{"compound": "SrBaI3", "space_group": "Cmc21, #36", "method": "r2SCAN+rVV10", "remark": "the crystal is unstable", "energy required to release solid I [eV per atom]": 2.76}
{"compound": "La3Te2I5", "space_group": "P21/m, #11", "method": "r2SCAN+D4", "remark": "the crystal is unstable", "energy required to release solid I [eV per atom]": 1.68}
{"compound": "Ca2ThI6", "space_group": "P3m1", "method": "r2SCAN+rVV10", "remark": "the crystal is unstable", "energy required to release solid I [eV per atom]": 1.70}
{"compound": "NbTeI3", "space_group": "P2/c, #13", "method": "r2SCAN+D4", "energy required to release solid I [eV per atom]": 0.38}
{"compound": "Sr3BaSbI5", "space_group": "P2/m, #10", "method": "r2SCAN+rVV10", "remark": "the crystal is unstable", "energy required to release solid I [eV per atom]": 2.77}
{"compound": "ZrMg2I6", "space_group": "P21/m, #11", "method": "r2SCAN+rVV10", "remark": "the crystal is unstable", "energy required to release solid I [eV per atom]": 1.49}
{"compound": "CsGeI3", "space_group": "R3m", "method": "r2SCAN+rVV10", "energy required to release solid I [eV per atom]": 0.53, "first-stage gravimetric iodine release capacity [%]": 43.3}
{"compound": "ScCsI3", "space_group": "P63/mmc, #194", "method": "r2SCAN+rVV10", "remark": "the crystal is unstable", "energy required to release solid I [eV per atom]": 1.95}